Computed values

## LaScSb (#139), single hafnium impurity atom
r2SCAN+rVV10 results
remark: it replaces Sc; with a chemical potential of -0.1 eV for the replaced atom
solution energy E_sol (elemental solute reference): 0.65 eV

## ErPdAs (Pnma), dilute Al solute
DFT-r2SCAN results
remark: it replaces Er; with a chemical potential of -3.15 eV for the replaced atom
solution energy E_sol (elemental solute reference): 0.50 eV

## Ti₅MoN₆ (#12), single aluminum impurity atom
DFT-r2SCAN results
remark: it replaces Mo; with a chemical potential of 0.0 eV for the replaced atom
solution energy E_sol (elemental solute reference): -1.46 eV

## hexagonal magnesium diboride, single copper impurity atom
DFT-r2SCAN results
remark: it replaces Mg; with a chemical potential of -0.22 eV for the replaced atom
solution energy E_sol (elemental solute reference): 1.35 eV

## orthorhombic perovskite monostrontium ruthenate, single cobalt impurity atom
DFT-r2SCAN results
remark: it replaces Ru; with a chemical potential of -1.27 eV for the replaced atom
solution energy E_sol (elemental solute reference): -2.02 eV

## LaNi₂Al₃ (#63), single copper impurity atom
DFT-r2SCAN results
remark: it replaces Ni; with a chemical potential of -0.86 eV for the replaced atom
solution energy E_sol (elemental solute reference): -0.22 eV

## Ti2GaC MAX phase (P63/mmc), dilute Cu solute
DFT-r2SCAN results
remark: it replaces Ga; with a chemical potential of -0.89 eV for the replaced atom
solution energy E_sol (elemental solute reference): 0.86 eV

## BaIr₂Si₂ (#14), dilute B atom occupying a Si lattice site (B_Si)
DFT-r2SCAN results
remark: with a chemical potential of -1.85 eV for the replaced atom
solution energy E_sol (elemental solute reference): -0.66 eV

## C49-titanium disilicide, single gallium impurity atom
DFT-r2SCAN results
remark: it replaces Si; with a chemical potential of -0.05 eV for the replaced atom
solution energy E_sol (elemental solute reference): -0.08 eV

## Zr₆Co₁₆Si₇ G phase, single antimony impurity atom
DFT-r2SCAN results
remark: it replaces Si; with a chemical potential of -1.77 eV for the replaced atom
solution energy E_sol (elemental solute reference): -0.13 eV

## Mn₂Co₂Al₇ (#12), single ruthenium impurity atom
DFT-r2SCAN results
remark: it replaces Co; with a chemical potential of -1.03 eV for the replaced atom
solution energy E_sol (elemental solute reference): -1.68 eV

## Fe5Al8 (I-43m), dilute Ga solute
DFT-r2SCAN results
remark: it replaces Al; with a chemical potential of -0.25 eV for the replaced atom
solution energy E_sol (elemental solute reference): 0.01 eV

## hexagonal zirconium monophosphide (#194), single silicon impurity atom
DFT-r2SCAN results
remark: it replaces P; with a chemical potential of -2.41 eV for the replaced atom
solution energy E_sol (elemental solute reference): -0.72 eV

## vanadium aluminium carbide MAX phase, single iridium impurity atom
DFT-r2SCAN results
remark: it replaces Al; with a chemical potential of -0.67 eV for the replaced atom
solution energy E_sol (elemental solute reference): -0.65 eV

## Nb5N6 (P63/mcm), dilute Si solute
DFT-r2SCAN results
remark: it replaces Nb; with a chemical potential of -1.92 eV for the replaced atom
solution energy E_sol (elemental solute reference): 0.13 eV

## tau-manganese aluminum, single copper impurity atom
DFT-r2SCAN results
remark: it replaces Mn; with a chemical potential of -0.49 eV for the replaced atom
solution energy E_sol (elemental solute reference): -0.13 eV

## SrPtGe (#198), single gallium impurity atom
DFT-r2SCAN results
remark: it replaces Ge; with a chemical potential of -1.19 eV for the replaced atom
solution energy E_sol (elemental solute reference): -0.95 eV

## Pt₃Si (#62), dilute B atom occupying a Si lattice site (B_Si)
DFT-r2SCAN results
remark: with a chemical potential of -2.41 eV for the replaced atom
solution energy E_sol (elemental solute reference): -0.96 eV

## ZrIn₃ (#139), single aluminum impurity atom
DFT-r2SCAN results
remark: it replaces In; with a chemical potential of -0.13 eV for the replaced atom
solution energy E_sol (elemental solute reference): -0.14 eV

## stannite Cu₂HgSnS₄, single cobalt impurity atom
DFT-r2SCAN results
remark: it replaces Hg; with a chemical potential of 0.0 eV for the replaced atom
solution energy E_sol (elemental solute reference): -0.49 eV

## 1T-titanium(IV) selenide, single aluminum impurity atom
r2SCAN+rVV10 results
remark: it replaces Ti; with a chemical potential of -3.91 eV for the replaced atom
solution energy E_sol (elemental solute reference): -1.97 eV

## Y8Si11 (Imm2), dilute Mo solute
DFT-r2SCAN results
remark: it replaces Si; with a chemical potential of -0.2 eV for the replaced atom
solution energy E_sol (elemental solute reference): 0.60 eV

## Ni₂₀Ga₃B₆ (#225), single vanadium impurity atom
DFT-r2SCAN results
remark: it replaces Ga; with a chemical potential of -1.01 eV for the replaced atom
solution energy E_sol (elemental solute reference): -1.35 eV

## chromium aluminium carbide MAX phase, single tungsten impurity atom
DFT-r2SCAN results
remark: it replaces Cr; with a chemical potential of -0.06 eV for the replaced atom
solution energy E_sol (elemental solute reference): 0.20 eV

## orthorhombic TiNiSi, single phosphorus impurity atom
DFT-r2SCAN results
remark: it replaces Si; with a chemical potential of -1.8 eV for the replaced atom
solution energy E_sol (elemental solute reference): -2.69 eV

## η-AuSn4 (Ccce), dilute V solute
DFT-r2SCAN results
remark: it replaces Au; with a chemical potential of -0.29 eV for the replaced atom
solution energy E_sol (elemental solute reference): 0.27 eV

## LaRu4Sb12 (Im-3), dilute Pd solute
DFT-r2SCAN results
remark: it replaces Ru; with a chemical potential of -0.98 eV for the replaced atom
solution energy E_sol (elemental solute reference): -1.88 eV

## 1T-vanadium(IV) selenide, single palladium impurity atom
r2SCAN+rVV10 results
remark: it replaces V; with a chemical potential of -2.55 eV for the replaced atom
solution energy E_sol (elemental solute reference): -0.72 eV